## NbIr in Pmma, no. 51
HSEsol results
density of states N(E) averaged over approximately E$_F$ ± 0.4 eV: 0.665 states/eV per atom

## SrCu7O12 in Im-3, Zn substituting for Cu (4-fold site), 1 in 14
HSE06 hybrid DFT results
density of states N(E) averaged over approximately E$_F$ ± 0.4 eV: 0.227 states/eV per atom

## β-MoGe2 in I4/mmm, Cd substituting for Ge, 5.56% Cd
HSE06 hybrid DFT results
density of states N(E) averaged over approximately E$_F$ ± 0.4 eV: 0.267 states/eV per atom

## Cr$_5$Ir in P4/mmm, no. 123
r²SCAN+rVV10 results
remark: doubtful
density of states N(E) averaged over approximately E$_F$ ± 0.4 eV: 0.654 states/eV per atom
spin polarisation near the Fermi level: 76.29 %
largest single-site spin moment (m$_{max}$): 2.623 μB

## Mn$_2$Co$_4$AlGe in R-3m, no. 166, Cd incorporated on the Mn sublattice, 1 in 8
DFT (PBEsol) results
density of states N(E) averaged over approximately E$_F$ ± 0.4 eV: 0.583 states/eV per atom
spin polarisation near the Fermi level: 54.05 %
net spin magnetic moment per cell: 31.07 μB
largest single-site spin moment (m$_{max}$): 2.810 μB

## Au$_5$GaSn$_4$ in P1, no. 1, In incorporated on the Sn sublattice (site 2 of 4), 1 in 12
r²SCAN+SOC results
density of states N(E) averaged over approximately E$_F$ ± 0.4 eV: 0.371 states/eV per atom

## Cu3PS4 in P-43m
DFT-LDA results
density of states N(E) averaged over approximately E$_F$ ± 0.4 eV: 0.211 states/eV per atom

## ZrTi2VN4 in F222, neutral V vacancy, 32-atom cell
DFT (PBEsol) results
density of states N(E) averaged over approximately E$_F$ ± 0.4 eV: 0.447 states/eV per atom
spin polarisation near the Fermi level: -2.68 %
net spin magnetic moment per cell: 0.340 μB
largest single-site spin moment (m$_{max}$): 1.008 μB

## La$_6$Ge$_3$I$_5$ in P-1, no. 2
HSE06 hybrid DFT results
density of states N(E) averaged over approximately E$_F$ ± 0.4 eV: 0.208 states/eV per atom

## Zr$_2$CoS$_4$ in Cm, no. 8
r2SCAN meta-GGA results
density of states N(E) averaged over approximately E$_F$ ± 0.4 eV: 0.290 states/eV per atom
spin polarisation near the Fermi level: -72.35 %
largest single-site spin moment (m$_{max}$): 1.293 μB

## ZrNb$_2$P in Cmcm, no. 63, neutral antisite P on the Nb sublattice, 24-atom cell
r²SCAN+SOC results
density of states N(E) averaged over approximately E$_F$ ± 0.4 eV: 0.466 states/eV per atom

## YPd$_4$Zn$_8$ in C2/m, no. 12
DFT (PBEsol) results
density of states N(E) averaged over approximately E$_F$ ± 0.4 eV: 0.437 states/eV per atom

## Ti2NbCo3 in Imma, neutral Ti-on-Nb antisite, 24-atom cell
DFT (PBEsol) results
density of states N(E) averaged over approximately E$_F$ ± 0.4 eV: 0.885 states/eV per atom

## LaScZn$_4$ in F-43m, no. 216
vdW-DF2 results
density of states N(E) averaged over approximately E$_F$ ± 0.4 eV: 0.703 states/eV per atom

## SnNiFeO4 in Imma, no. 74, neutral iron-site vacancy (VFe), cell size N_atoms = 28
DFT (PBEsol) results
density of states N(E) averaged over approximately E$_F$ ± 0.4 eV: 0.323 states/eV per atom
spin polarisation near the Fermi level: -76.23 %
net spin magnetic moment per cell: 6.007 μB
largest single-site spin moment (m$_{max}$): 3.455 μB

## Mg$_{14}$InBi in P4/mmm, no. 123, neutral vacant Mg site (site 5 of 5), 32-atom cell
MGGAC results
density of states N(E) averaged over approximately E$_F$ ± 0.4 eV: 0.368 states/eV per atom

## Heusler FeCo$_2$Ge in Fm-3m, no. 225
r2SCAN meta-GGA results
density of states N(E) averaged over approximately E$_F$ ± 0.4 eV: 0.323 states/eV per atom
spin polarisation near the Fermi level: -10.25 %
largest single-site spin moment (m$_{max}$): 3.090 μB

## Sc$_4$InSe$_6$ in P2$_1$/m, no. 11, Pb incorporated on the In sublattice, 1 in 4
BEEF-vdW results
density of states N(E) averaged over approximately E$_F$ ± 0.4 eV: 0.357 states/eV per atom

## MgCu$_6$Si$_2$ in P4/mmm, no. 123, neutral vacant Mg site, 36-atom cell
DFT (PBEsol) results
density of states N(E) averaged over approximately E$_F$ ± 0.4 eV: 0.314 states/eV per atom

## La$_6$CuSe$_5$ in C2/m, no. 12, neutral vacant Se site (site 3 of 3), 36-atom cell
HSE06 hybrid DFT results
density of states N(E) averaged over approximately E$_F$ ± 0.4 eV: 0.536 states/eV per atom

## Mn$_5$ZnGa$_4$ in P4/mmm, no. 123, Ge incorporated on the Ga sublattice (site 1 of 2), 25% Ge
HISS results
density of states N(E) averaged over approximately E$_F$ ± 0.4 eV: 0.278 states/eV per atom
spin polarisation near the Fermi level: -11.40 %
net spin magnetic moment per cell: 21.21 μB
largest single-site spin moment (m$_{max}$): 4.462 μB

## Ta5Te2, sheet
DFT (PBEsol) results
density of states N(E) averaged over approximately E$_F$ ± 0.4 eV: 0.711 states/eV per atom

## MnFe$_5$PdNi$_3$ in P4mm, no. 99, Al incorporated on the Ni sublattice (site 2 of 3), 16.7% Al
r2SCAN meta-GGA results
density of states N(E) averaged over approximately E$_F$ ± 0.4 eV: 0.612 states/eV per atom
spin polarisation near the Fermi level: -51.64 %
net spin magnetic moment per cell: 39.43 μB
largest single-site spin moment (m$_{max}$): 3.553 μB

## Ba$_3$ZrRu$_2$O$_9$ in P6$_3$/mmc, no. 194, Pb incorporated on the Ru sublattice, 1 in 4
DFT-LDA results
density of states N(E) averaged over approximately E$_F$ ± 0.4 eV: 0.449 states/eV per atom